Compound, Symmetry, Method, Result
NiCoPuO6, P-31c, HSE06, calculated band gap 2.17 eV
WMoNiRu, Pmmm, r2SCAN, stiffness coefficient c11 380 GPa; stiffness coefficient c12 285 GPa; stiffness coefficient c13 222 GPa; stiffness coefficient c22 378 GPa; stiffness coefficient c23 207 GPa; stiffness coefficient c33 446 GPa